Computed values

compound	symmetry	system	functional	remark	²⁹Si isotropic hyperfine coupling constant [MHz]	anisotropic part b of the silicon-29 hyperfine interaction (where A∥ = a + 2b) [MHz]
4H-SiC	P63mc	B on Si's site next to Mg on Si's site, 4H polytype, charge 0, spin 3/2, on the quasi-cubic site of Si and the quasi-cubic site of Si, about C1 symmetry, nucleus: Si with 4 C at 1.85 to 1.88 Å, 5.08 Å from the atom with the most spin	DD-PBE0 on HSE06 geometries	the ground state is unsure; the isotropic part lacks core polarization	8.90	-0.39